DFT results

C-type yttrium sesquioxide, (Ca_Y–H_i) defect complex, charge 0, on the Y site with 6 O at 2.28 Å, atom: O with 1 H at 0.99 Å, 3 Y at 2.34 to 2.62 Å, 1 Ca at 2.45 Å and 1 O at 2.80 Å, 1.0 Å from the defect
functional: PBEsol ΔSCF on r²SCAN geometries
remark: such values missed their lab check
O 1s core-level binding energy shift from the defect-free crystal: 2.24 eV

perovskite CaTiO3 with 1 Na for Ca and 1 F for O in 8 formula units, lowest arrangement found, stress-free, space group Pm, pseudocubic axes a ≤ b ≤ c
functional: DFT (PBEsol)
remark: the same calculation in PBEsol on the r2SCAN+rVV10 structure missed its lab check
electronic dielectric constant along a: 6.06
ε_∞ (E ∥ b): 5.80
high-frequency dielectric constant along c: 5.94

amorphous In-Ga-Zn oxide (In:Ga:Zn = 1:2:1), O atom (bonded to 2 Ga and 1 Zn; 2.42 Å from the defect) at interstitial H (charge -1; as a hydroxyl; nearest metals Zn at 2.3 Å, Zn at 2.4 Å, Ga at 2.6 Å, Zn at 2.8 Å and Ga at 3.1 Å)
functional: HSE06 on r²SCAN geometries
remark: such values missed their lab check; a learned potential made the glass; metals trap two of the electrons, and in HSE06 such forms are almost never as stable as charge +1
¹⁷O quadrupole coupling constant (C_Q): 6.27 MHz

AlMo3 [Pm-3n, cubic], Sb diffusion via vacancies, starting from Sb_Mo + V_Mo, lowest-energy pair with Sb moved to the Al site
functional: DFT (r2SCAN)
remark: not checked against measurements; an upper bound; activation energies built on it missed their lab check
migration energy for three-dimensional diffusion: 3.77 eV
highest saddle-point energy for solute jumps, relative to the most stable solute–vacancy pair: 2.03 eV

O vacancy in the near-interface region of amorphous Al2O3 on a single WSe2 layer, depth in a-Al2O3 = 1.7 Å, relative to interface 1
functional: HISS
remark: one site in one model; one charge is only metastable; the same calculation in HSE06 missed its lab check
E_t − E_V (+1/0, ML WSe2): -0.06 eV

gas-phase oxidative addition MoHCp(CO)2 + H2O → MoH2Cp(OH)(CO)2
functional: PBE0-D3(BJ)//ωB97X-D3(BJ)
remark: the same calculation in ωB97M-V missed its lab check on transition metals' reaction enthalpies
298 K reaction enthalpy: -29.4 kJ mol⁻¹

cluster of 5 Nb atoms on Ir(111), non-reacted adsorption configuration
functional: RPBE
remark: the same calculation in r2SCAN+rVV10 missed its lab check
energy change on going from the flat-lying to the heaped or upright form: 0.91 eV

regular Si–Si bond near the relaxed Si0.25Ge0.75(001)/SiO2 interface, 0.4 Å into the Si0.25Ge0.75 from interface 1, at a site bonded to 1 Ge + 1 O + 2 Si
functional: DFT (r2SCAN)
remark: one site in one model; shallow levels aren't counted
stable charge state for E_F from E_V to E_C in Si0.25Ge0.75: 0.00 e